Computed values

When Ta₃NbO₁₀ (#6) is calculated with PBEsol, the energy of mixing from Ta2O5 and Nb2O5 in the Pbam structure is 0.601 meV/atom.